Computed values

According to r2SCAN with HSE06 band edges, TaRu on α-Ga2O3(0001) (remark: this method failed its lab check) has a Φ_Bn of 0.13 eV and a Φ_Bp of 4.49 eV.

According to r2SCAN+rVV10 with HSE06 band edges, P63/mmc Ta2AlC(0001) on Cmcm SnSe(111) (remark: this method failed a lab check: a barrier's change between two metals on one substrate) has a Φ_Bn of 0.48 eV and a Φ_Bp of 0.01 eV.

At the r2SCAN with HSE06 band edges level, Y in contact with CdS(0001) (remark: this method failed a lab check: a barrier's change between two contacts on one III–V crystal; this method failed a lab check: a barrier's change between two nitrides or other such compounds on Si or Ge) shows a Φ_Bn of -0.35 eV and a Φ_Bp of 2.51 eV.

According to r2SCAN meta-GGA, yttrium substitution for platinum at the PtSi(110)/Si(111) interface (1.3 x 10^14 cm^-2) (remark: another sort of site lies lower; a lone dopant may differ; an idealized interface; this method failed its lab check) has a Schottky barrier height for electrons of 0.25 eV and a hole Schottky barrier height of 0.52 eV.

At the r2SCAN with HSE06 band edges level, YPd3 in contact with Si(110) (remark: this method failed its lab check) shows a Φ_Bn of 0.57 eV and a Φ_Bp of 0.55 eV.

At the r2SCAN+rVV10 with HSE06 band edges level, TiSi2(001) (Fddd) deposited on PtS2(0001) (P-3m1) (remark: this method failed a lab check: a barrier's change between two metals on one substrate) shows a Φ_Bn of 0.62 eV and a Φ_Bp of 0.58 eV.

According to r2SCAN+rVV10 with HSE06 band edges, the Cu(001)/Hf-terminated SrHfO3(101) (orthorhombic perovskite structure) interface has a Φ_Bn of 2.45 eV.

According to r2SCAN with HSE06 band edges, Co in contact with GaSb(100) (remark: this method failed a lab check: a barrier's change between two contacts on one III–V crystal; this method failed a lab check: a barrier's change between two nitrides or other such compounds on Si or Ge) has a Φ_Bn of 0.33 eV and a Φ_Bp of 0.21 eV.

According to r2SCAN with hybrid band edges, an amorphous Hf0.9B0.1O1.95/GaN stack (remark: a learned potential made the glass; this method failed a lab check: barrier for electrons) has a conduction band discontinuity (Hf0.9B0.1O1.95 relative to GaN) of 2.176 eV.

According to r2SCAN with HSE06 band edges, ZrB12 on SiGe(001) (remark: this method failed its lab check) has a Φ_Bn of 0.56 eV and a Φ_Bp of 0.47 eV.

At the r2SCAN with hybrid band edges level, an amorphous Be0.7Ta0.3O1.45/4H-SiC stack (remark: a learned potential made the glass; this method failed a lab check: barrier for electrons) shows a conduction band discontinuity (Be0.7Ta0.3O1.45 relative to 4H-SiC) of 0.692 eV.

According to r2SCAN with HSE06 band edges, Pt2Sn3 on AlGaN2(000-1) (remark: this method failed its lab check) has a Φ_Bn of 2.34 eV and a Φ_Bp of 1.84 eV.